DFT results

| formula | symmetry | system | functional | remark | result |
|---|---|---|---|---|---|
| Sr4SbBr5 | C2/m | - | PBEsol | without LO-TO splitting | top zone-centre optical mode 153 cm-1 |
| Ta2Nb3Ru(010) surface | Cmmm | 6.8 Å thick film | BEEF-vdW | doubtful: it includes the strain energy of another functional's geometry | specific surface energy 2.50 J/m2 |
| MgHg2SSe2 | Cmc2_1 | In_Hg defect, substitution level 1/12 | SG4 | - | calculated widest gap in the density of states around EF 0.374 eV; calculated energy gap between occupied and unoccupied states 0.000 eV |
| Nb14VSn | P4/mmm | Mo_Nb defect (site 3 of 5), substitution level 1/28 | SCAN+rVV10 | doubtful: it includes the strain energy of another functional's geometry | substitution energy E_sub -0.12 eV |
| Pt2Te3 | R-3m | Ni substituting for Pt (next to 6 Te), 1 in 16 | N12 | doubtful: it includes the strain energy of another functional's geometry | substitution energy E_sub 0.56 eV |
| MgCrGaS4 | Imma | Br_S defect (next to 1 Cr, 2 Ga and 1 Mg), substitution level 1/16 | HSE06 | - | calculated energy gap between occupied and unoccupied states 0.874 eV; largest local magnetic moment (spin contribution) 3.611 μ_B |
| BaSnF6(001) surface | Fm-3m | 4.5 Å thick film | r2SCAN | - | specific surface energy 0.28 J/m2 |
| ScZnCrO4 | Imma | neutral V_Sc defect, 28 atoms per supercell | r2SCAN+rVV10 | doubtful | total spin moment per cell 0.145 μ_B; largest local magnetic moment (spin contribution) 1.975 μ_B |